| compound | symmetry | case | method | remark | result |
|---|---|---|---|---|---|
| amorphous ternary oxide containing indium and zinc in a mole ratio of 2 to 1 | - | O atom (bonded to 3 In and 2 Zn; to 2 In and 2 Zn without the defect; 3.51 Å from the defect) at an O vacancy (charge +2; the missing O was bonded to 3 In and 1 Zn; nearest metals In at 2.3 Å, Zn at 2.4 Å, In at 2.7 Å, In at 2.8 Å and In at 3.0 Å) | r2SCAN | such values missed their lab check; a learned potential made the glass; includes a lasting rearrangement of the glass; the sign means little, as η is near 1 | ¹⁷O QCC (C_Q) 2.82 MHz; EFG asymmetry parameter η 0.95 |
| interstitial W in amorphous GeSe | - | charge state 0, averaged over cells | PBEsol on r2SCAN geometries | not checked against measurements; a learned potential made the glass; a saddle is unconfirmed; a lower path may be missing | activation barrier for moving 10 Å from the ground-state site 2.73 eV |
| amorphous SiO2 presenting 1.4 free OH per nm² | - | ligand transfer O* + CH3COCl → O-CO(CH3)* + Cl*, which hands Cl to a top Si atom (originally bonded to 4 O), periodic surface cell, 1.45 nm² in area | rev-vdW-DF2//r2SCAN+rVV10 | not checked against measurements; one patch of a glass that a learned potential made; the site is in a strained three-membered ring; the surface is metastable, as it has a lower form | ΔE_ads before reaction (negative if bound) -0.84 eV; reaction energy from the separated reactants to the product -1.23 eV; reaction energy from the separated reactants to the product, at the best site found -1.38 eV |
| alpha-Al2O3 | R-3c | Ge on Al's site next to Zr on Al's site, in its lowest form at each charge | r2SCAN | not checked against measurements | defect relaxation volume for q = 0 20.3 Å³; formation energy sensitivity to equibiaxial tensile strain in the (001) plane for the defect with charge 0, ∂E_form/∂ε -571 meV/%; strain derivative of the defect formation energy under uniaxial tension along [100], charge state 0 -201 meV/% |
| bare cubic TaN(100), distorted | - | surface Ta atom (bonded to 5 N, and to C of the adsorbate; 2.6 Å below the adsorbate-free surface's top heavy atom) beside reacted CF (split into C (on N and Ta) and F (on Ta)), coverage 0.65 per nm² | PBEsol ΔSCF on r2SCAN+rVV10 geometries | its lab check passed, but had no case like this; the thin slab distorts; the surface is metastable, as it has a lower form; the slab is probably too thin, so it may be 0.4 eV off; other products may be lower | Ta 4f7/2 relative binding energy (substrate line set to zero) -0.63 eV |
| the gas-phase protolysis Ta(OH)2I3 + H2O → Ta(OH)3I2 + HI | - | - | PW6B95-D3(BJ)//ωB97X-D3(BJ) | the same calculation in ωB97M-V missed its lab check on activation energies | 298 K enthalpy of the transition structure for elementary step 1 of 2 on the singlet PES relative to infinitely separated reactants -4.1 kJ mol⁻¹ |
| hydroxylated monoclinic HfO2(001), with 7.6 bridging OH per nm², then modified (OH replaced by Cl: 0.9 per nm²) | - | recoil ejection of Cl from the surface, outermost Cl atom with 2 Cl-Hf bonds to the surface, recoil along the outward surface normal, 1.06 nm² cell, 0 K | HSE06 on r2SCAN geometries | not checked against measurements | energy required to fully detach neutral Cl without re-optimisation of any atomic positions 5.23 eV |
| Ru(0001) with hcp-site O at one-quarter-monolayer coverage in a (2×2) arrangement | - | band of the Ru-O stretch of O bonded to three Ru and Ti (the higher in wavenumber of 2 such; one mode per cell) at the reacting site after the step Ti(NMe2)4 → Ti(NMe2)3* + NMe2*, computational cell 1.0 nm² in area | rev-vdW-DF2 | the product may have lower forms | mean bond distance of the stretching bonds 2.047 Å |
| fluorinated (-111) surface of monoclinic ZrO2 with 18.0 F atoms per nm² | - | reaction Zr* + F* + CH3OH(g) → Zr(OCH3)* + HF(g) at a top Zr atom (originally bonded to 6 F; already out on the surface, 6.4 Å from its lattice site), surface: rebuilt, cell area: 1.33 nm² | RPBE//r2SCAN+rVV10 | not checked against measurements; includes a rearrangement of the surface; the surface has many rebuilt forms, and lower ones may exist; the surface is metastable, as it has a lower form | reaction energy for uptake of the ligand 2.51 eV |
| aqueous cleavage of the Si-O bond of Si(OH)3-OGe(OH)3 (a cluster model of SiGe's oxide) by HF2⁻ with NH4⁺ | - | associative mechanism, 3 additional explicit waters, preformed etchant complex at 1 mol/L | ωB97M-V/C-PCM//B3LYP-D4 | this method missed its lab check; in ωB97M-V/SMD it lies below a neighboring minimum, so is no barrier from that side | G_rel of the 2nd TS (H transfer, 25 °C, reference: reactants at infinite separation) 27.1 kJ mol⁻¹; free energy of the third transition state (Si-O bond breaking) with respect to the isolated reactants at 25 °C 29.0 kJ mol⁻¹ |
| Cu(P(CH3)3)(acac) adsorbed on Al/Cu-terminated η2-CuAl(001) (axes b < c < a) | - | acac: acetylacetonate | optB88-vdW//rev-vdW-DF2 | the same calculation in rev-vdW-DF2 missed its lab check on binding energies | free energy of adsorption with harmonic vibrational contributions at 200 °C and 10 Pa -2.03 eV; free energy of adsorption with harmonic vibrational contributions at 300 °C and 10 Pa -1.73 eV; free energy of adsorption with harmonic vibrational contributions at 400 °C and 10 Pa -1.43 eV |
| cubic BN | - | C_N–Be_B complex, charge 0, atom: C with 3 B at 1.55 Å and 1 Be at 2.04 Å, part of the defect | r2SCAN | - | ground-state Bader charge of C -1.78 e |
| SiCl4/CoSi2(111) (Si termination, CO precoverage 3.6 nm⁻²) | - | slab area 1.12 × 10⁻¹⁴ cm² per cell | rev-vdW-DF2 | - | maximum Cl-Si bond length within the adsorbate 2.04 Å |
| P42/nmc tetragonal ZrO2:(Y,H), Y on 6.25% of cation sites, H on 3.12% of anion sites | - | zero stress, one Zr30Y2O62H2 special quasirandom structure (SQS) | r2SCAN+rVV10 | not checked against measurements | minimum pseudocubic lattice parameter 5.093 Å; b_pc (a_pc ≤ b_pc ≤ c_pc) 5.097 Å; longest edge of the pseudocubic cell 5.198 Å |
| Ni dissolved interstitially in a-Si:H with 10% H | - | q = 0, ensemble mean over amorphous models, lowest-energy site in each | HSE06 on r2SCAN geometries | not checked against measurements; a learned potential made the glass; the glass settled further in some cells | solution energy referenced to the isolated Ni atom -3.96 eV |
| the gas-phase ligand exchange Zr(N(CH3)2)4 + BH3 → ZrH(N(CH3)2)3 + BH2N(CH3)2 | - | - | PBE0-D3(BJ)//ωB97X-D3(BJ) | not checked against measurements | ΔH_r(T = 298 K) -76.0 kJ mol⁻¹ |